DFT results

When the reaction H(surface) + 1/2 Cl2(g) → Cl(surface) + 1/2 H2(g) on 4H-SiC(000-1) with a full H monolayer on the surface C atoms, after 12.2 nm⁻² of the H have been replaced by Cl (0.98 nm² cell) is calculated with rev-vdW-DF2//r²SCAN+rVV10 (remark: r2SCAN+rVV10 missed its lab check on metals; a rebuilt layer, which a real surface needn't reach; on the hexagonally stacked one of this polytype's two terraces), the mean reaction energy (from zero up to this coverage) is -0.24 eV. We ran r²SCAN+rVV10 on the reaction OH(surface) + 1/2 F2(g) → F(surface) + 1/2 O2(g) + 1/2 H2(g) on SrO-terminated tetragonal SrTiO3(001), hydroxylated and reconstructed, with bridging OH (two Sr each) and lattice OH, and F in place of 6.6 OH per nm² (1.21 nm² cell) (remark: not checked against measurements) and found that its mean reaction energy (from zero up to this coverage) is -0.95 eV. We ran rev-vdW-DF2//r²SCAN+rVV10 on the reaction H2O(g) → O(surface) + H2(g) on Ge(100)-(2×1)-H with H–Ge–Ge–H dimers, after uptake of 0.8 O per nm² (1.28 nm² cell) (remark: r2SCAN+rVV10 missed its lab check on metals) and found that its mean reaction energy (from zero up to this coverage) is -0.02 eV. When the reaction OH(surface) + 1/2 F2(g) → F(surface) + 1/2 O2(g) + 1/2 H2(g) on hydroxylated monoclinic ZrO2(001) with a bridging OH coverage of 7.5 per nm², in which 1.9 OH per nm² have been replaced by F (1.07 nm² cell) is calculated with RPBE//r²SCAN+rVV10 (remark: not checked against measurements), the mean reaction energy (from zero up to this coverage) is -0.92 eV. We ran r²SCAN+rVV10 on the reaction NH2(surface) + 1/2 F2(g) → F(surface) + 1/2 N2(g) + H2(g) on reconstructed SiO2 (α-cristobalite) (101) with NH2, after replacing 1.2 NH2 per nm² by F (1.63 nm² cell) (remark: not checked against measurements; the surface is metastable, as it has a lower form) and found that its mean reaction energy (from zero up to this coverage) is -2.66 eV. We ran RPBE//r²SCAN+rVV10 on the reaction 1/2 S2(g) → S(surface) on initially bare Au(100), after adsorbing 11.9 S per nm² (1.34 nm² cell) (remark: r2SCAN+rVV10 missed its lab check; a rebuilt layer, which a real surface needn't reach) and found that its mean reaction energy (from zero up to this coverage) is -0.65 eV and its mean reaction energy (from 8.9 per nm² up to this coverage) is -0.83 eV. When the reaction F(g) → F(surface) on Ag(111) slab, initially bare, with F surface coverage of 27.8 atoms per square nanometre (0.86 nm² cell) is calculated with RPBE//r²SCAN+rVV10 (remark: r2SCAN+rVV10 missed its lab check; a rebuilt layer, which a real surface needn't reach), the mean reaction energy (from zero up to this coverage) is -2.86 eV. We ran HSE06//r²SCAN+rVV10 on the reaction H(surface) + 1/2 I2(g) → I(surface) + 1/2 H2(g) on Si(110), with one H on each top Si atom, after replacing 7.2 H per nm² by I (1.25 nm² cell) (remark: r2SCAN+rVV10 missed its lab check on metals; a rebuilt layer, which a real surface needn't reach) and found that its mean reaction energy (from zero up to this coverage) is -0.45 eV. We ran r²SCAN+rVV10 on the reaction HCl(g) → HCl(surface, split or whole) on GaN(10-10), with one OH on each top Ga and one H on each top N, after adsorbing 1.0 HCl per nm² (0.99 nm² cell) (remark: not checked against measurements; a rebuilt layer, which a real surface needn't reach) and found that its mean reaction energy (from zero up to this coverage) is -1.52 eV. When the reaction OH(surface) + 1/2 Br2(g) → Br(surface) + 1/2 O2(g) + 1/2 H2(g) on β-Si3N4(0001) with 6.0 OH and 6.0 NH per nm², after replacing 2.0 OH per nm² by Br (1.50 nm² cell) is calculated with HSE06//r²SCAN+rVV10 (remark: not checked against measurements; the starting surface has a lower form), the mean reaction energy (from zero up to this coverage) is 2.43 eV. When the reaction O(surface) + 2 HF(g) → 2 F(surface) + H2O(g) on reconstructed fluorinated rutile TiO2(110) bearing terminal and bridging F, with 3.5 O/nm² each substituted by 2 F (1.15 nm² cell) is calculated with HSE06//r²SCAN+rVV10 (remark: not checked against measurements; a rebuilt layer, which a real surface needn't reach; sensitive to the slab's thickness), the mean reaction energy (from zero up to this coverage) is -0.94 eV and the mean reaction energy (from 2.6 per nm² up to this coverage) is -0.87 eV.